Computed values

bare Ru(0001), tricarbonyl(trimethylenemethane)ruthenium adsorbed on a full inhibitor layer of benzenethiol (bound by PhSH → C6H5S* + ½ H2; 1.9 per nm²), less one molecule per cell,, 1.57 nm² cell by transition-state theory on optB88-vdW//r²SCAN+rVV10 (remark: not checked against measurements; with estimated vibrations) → Arrhenius activation energy for molecular desorption (250 °C) 2.99 eV, log10 of the first-order rate constant for molecular desorption in s⁻¹ at 150 °C -17.5, log10 of the first-order rate constant for molecular desorption in s⁻¹ at 250 °C -10.6, log10 of the first-order rate constant for molecular desorption in s⁻¹ at 350 °C -6.0
amorphous HfO2 film surface with an areal OH density of 6.7/nm², HfCl4 adsorbed on a full inhibitor layer of FC6H4NH2 (bound by FC6H4NH2 + OH* → C6H5NF* + H2O; 3.3 per nm²), less one molecule per cell,, 1.19 nm² supercell by transition-state theory on optB88-vdW//r²SCAN+rVV10 (remark: not checked against measurements; one patch of a glass that a learned potential made; with estimated vibrations) → Arrhenius activation energy for molecular desorption (250 °C) 2.52 eV, log10 of the first-order rate constant for molecular desorption in s⁻¹ at 150 °C -11.9, log10 of the first-order rate constant for molecular desorption in s⁻¹ at 250 °C -6.1, log10 of the first-order rate constant for molecular desorption in s⁻¹ at 350 °C -2.3
W(110) with a (2×1) overlayer of 0.5 ML O in threefold hollow sites, tetrakis(dimethylamido)hafnium adsorbed on a full inhibitor layer of aniline (bound by aniline → C6H6N* + ½ H2; 3.5 per nm²), less one molecule per cell,, 1.70 nm² supercell by transition-state theory on optB88-vdW//r²SCAN+rVV10 (remark: not checked against measurements; with estimated vibrations) → Arrhenius activation energy for molecular desorption (250 °C) 1.20 eV, log10 of the first-order rate constant for molecular desorption in s⁻¹ at 150 °C 4.8, log10 of the first-order rate constant for molecular desorption in s⁻¹ at 250 °C 7.5, log10 of the first-order rate constant for molecular desorption in s⁻¹ at 350 °C 9.4
amorphous SiO2 film surface with an areal OH density of 4.1/nm², tricarbonyl(trimethylenemethane)ruthenium adsorbed on a full inhibitor layer of phenylphosphonic acid (bound by PhPO3H2 + OH* → PC6H6O3* + H2O; 3.4 per nm²), less one molecule per cell,, 1.45 nm² supercell by transition-state theory on HSE06-D3(BJ)//r²SCAN+rVV10 (remark: not checked against measurements; one patch of a glass that a learned potential made; the slab has a lower form; with estimated vibrations) → Arrhenius activation energy for molecular desorption (250 °C) 0.76 eV, log10 of the first-order rate constant for molecular desorption in s⁻¹ at 150 °C 8.5, log10 of the first-order rate constant for molecular desorption in s⁻¹ at 250 °C 10.3, log10 of the first-order rate constant for molecular desorption in s⁻¹ at 350 °C 11.4